First-principles data

At the transition-state theory on HSE06-D3(BJ)//r2SCAN+rVV10 level, the reaction Mo(CO)6 → MoC6O6* (in which the surface's Si-O bond parts) on dried amorphous SiO2 with 1.4 × 10¹⁴ free OH/cm² and strained, exposed surface Si (1.45 nm² cell, gas at 10 Pa) (remark: r2SCAN+rVV10 missed its lab check on sticking probabilities; one patch of a glass that a learned potential made; the product can fall back, so it assumes a further step that takes 1 s; the slab has a lower form; with estimated vibrations) shows a base-10 logarithm of the per-site net rate in s⁻¹ at 150 °C, assuming no competing reactions of -9.9, a base-10 logarithm of the per-site net rate in s⁻¹ at 250 °C, assuming no competing reactions of -9.0, a base-10 logarithm of the per-site net rate in s⁻¹ at 350 °C, assuming no competing reactions of -9.6 and a base-10 logarithm of the per-site net rate in s⁻¹ at 450 °C, assuming no competing reactions of -10.0.